DFT results

As measured, ZnGa2O4 (Fd-3m) has a bulk modulus of 233 GPa (spinel). At the AFQMC on the volume (with the RPA's size correction) level, spinel ZnGa2O4 shows an AFQMC bulk modulus of 195.6 GPa, an AFQMC equilibrium volume of 10.44 Å³ per atom and an AFQMC volume correction of 1.2 %. According to DFT (r2SCAN), Cu2ZnSiSe2S2 [C2, monoclinic] has a K0 of 80 GPa.